With DFT (r2SCAN), we obtain for the Ta_Th defect in Rb2Li2ThO4 in C2/m, no. 12 (with 25% tantalum) (remark: doubtful: the result may have an error that comes from the set-up or the analysis) a largest atomic spin magnetic moment of 0.085 Bohr magnetons.

With DFT (r2SCAN), we obtain for the (0001) surface of PuCl3 in P63/m (8.3 Å film) a largest atomic spin magnetic moment of 4.732 Bohr magnetons.

Calculations on the neutral V_Ca defect in Ca3SiO5 in P63mc, no. 186 (36 atoms/cell) with DFT (r2SCAN) yield a largest atomic spin magnetic moment of 0.596 Bohr magnetons.

Calculations on MnIn2HfO6 in R3, no. 146 with PBEsol+U yield a largest atomic spin magnetic moment of 4.671 Bohr magnetons.

Calculations on the H_O defect in scheelite-type SrMoO4 in I41/a, no. 88 (with 6.25% hydrogen) with DFT (LDA) (remark: doubtful: differences from other cells or methods may come from unequal k-meshes, smearings or other settings) yield a largest atomic spin magnetic moment of 0.626 Bohr magnetons.

Calculations on Y2ZnMnO6 in C2/m, no. 12 with MS-PBEl yield a largest atomic spin magnetic moment of 2.750 Bohr magnetons.

Calculations on LiNbO3-type LiUO3 with LDA+U yield a largest atomic spin magnetic moment of 0.859 Bohr magnetons.

With HSEsol, we obtain for U2N2Te in I4/mmm, no. 139 a largest atomic spin magnetic moment of 1.532 Bohr magnetons.